## tetragonal lead titanium oxide
PBE results
remark: doubtful
birefringence (extraordinary less ordinary index): -0.067

## Na3PSe4 (sodium tetraselenophosphate) (space group I-43m), lattice parameters set to Na3SbSe4 values
PBEsol results
birefringence (extraordinary less ordinary index): 0.000

## γ-cuprous iodide (space group F-43m)
PBEsol+D3(BJ) results
birefringence (extraordinary less ordinary index): 0.000

## InP (indium monophosphide)
LDA results
birefringence (extraordinary less ordinary index): 0.000

## BaO (baria) (space group Fm-3m), lattice parameters set to SrO values
PBE results
birefringence (extraordinary less ordinary index): 0.000

## BaTiO3 (space group P4mm), on the lattice of PbTiO3
PBE results
remark: doubtful
birefringence (extraordinary less ordinary index): -0.217
observed: unstrained BaTiO3 (P4mm): size of the birefringence = 0.056 (single crystal, at 546 nm, 298 K)

## CaHfMoO6 (space group P312)
PBEsol results
remark: doubtful
birefringence (extraordinary less ordinary index): -0.386

## ScInN2 (space group R-3m)
PBE results
remark: doubtful
birefringence (extraordinary less ordinary index): -0.064

## PbSb2O6-type strontium metaantimonate
PBE results
remark: doubtful
birefringence (extraordinary less ordinary index): -0.195

## tetragonal hafnium dioxide, under biaxial strain of -1% in the (001) plane
PBE results
remark: doubtful
birefringence (extraordinary less ordinary index): -0.099

## LiZnN (lithium zinc nitride) (space group P-43m)
PBE results
birefringence (extraordinary less ordinary index): 0.000